Calculated properties

We ran r2SCAN+rVV10 on tetragonal Bi3Sr6O2(103) (No. 139) (top layer Bi, then 2 Sr) and found that its surface energy is 0.73 J/m2.